DFT results

With HSE, we obtain for a pair made of a Be substitutional on Si and a vanadium substitutional on Si in 4H-carborundum (in its lowest form at each charge) (remark: not checked against measurements) an E(0/-) - E_VBM of 0.63 eV, a d(E_T − E_V)/dp, 0/-1 level of -3 meV/GPa and a pressure coefficient of E_C − ε(0/-1) of 6 meV/GPa.